BiSnIn (Pnma) was studied in HSE06 hybrid DFT, where its DOS near EF (about ±0.4 eV) equals 0.472 states/eV per atom. NiIrMnV (Pmmm) was studied in r2SCAN+rVV10 (remark: doubtful; without LO-TO splitting), where its highest Γ-point phonon frequency equals 286 cm-1. Cu4MgCaSr2Sb4 (C2/m) (ε_biax = +0.5% in the (001) plane) was studied in PET-OMAD-S (machine-learned potential), where its V/N equals 23.0 Å3/atom. IrRhSrGe2 (I-4m2) was studied in GGA-PBEsol, where its V/N equals 18.7 Å3/atom.